According to HSE06 on r2SCAN geometries, an O atom (bonded to 1 In and 3 Zn at 1.92 to 2.24 Å) in InGaZnO4 in the amorphous state (quenched, defect-free, sample ID 1) (remark: such values missed their lab check; a learned potential made the glass) has a quadrupole coupling C_Q of ¹⁷O of -1.79 MHz.